Calculated properties

We ran r2SCAN on rock salt lead selenide and found that its calculated band gap E_g is 0.65 eV. Experimentally, it has a band gap of 0.28 eV (direct).
When monoclinic W3MoS4Se4 (space group Pm) (uniaxial [010] strain of +1.5%) is calculated with r²SCAN+rVV10, the reciprocal of the direction-averaged inverse hole effective mass is 0.716 m₀.
We ran r2SCAN on orthorhombic K2FeAlF7 (space group Imma) and found that its total magnetic moment per atom is 0.00 Bohr magnetons per atom.
We ran PBE on hexagonal SnSi2 (space group P6/mmm) and found that its density of states within about 0.2 eV of the Fermi energy is 0.545 states/eV per atom and its average electron speed at the Fermi level is 11.07 10⁵ m/s.
When rhombohedral ordered Ge1.5Sn1.5N4 (space group R3) is calculated with PET-OMAD-S (machine-learned potential), the bulk elastic modulus is 127 GPa.
When hexagonal LaNi3Pb2 (space group P6/mmm) (external pressure of 4.5 GPa) is calculated with r2SCAN, the density of states within about 0.2 eV of the Fermi energy is 0.991 states/eV per atom.
When a 2D slab of LiSbBr4 is calculated with PBEsol, the calculated band gap E_g is 2.00 eV.
We ran MACE-MPA-0+D3(BJ) (machine-learned potential) on MgZnGe2O6 (space group R3) and found that its bulk elastic modulus is 172 GPa.
When tetragonal potassium bifluoride (uniaxial [100] strain of +1.5%, laterally clamped) is calculated with PBE, the mean distance to the closest neighbouring atom is 1.567 Å, the distance from hydrogen to the closest atom in its first coordination shell is 1.153 Å and the d_max from H to its first coordination shell is 1.153 Å.
We ran LDA on PtNiSi (space group F-43m) and found that its E_form is -0.23 eV atom⁻¹.
We ran rSCAN on rhombohedral GaAlO3 (space group R3m) and found that its V/N is 9.6 Å³ per atom.
When HfTiWSi6 (space group P2) is calculated with LAK, the density of states within about 0.2 eV of the Fermi energy is 0.225 states/eV per atom.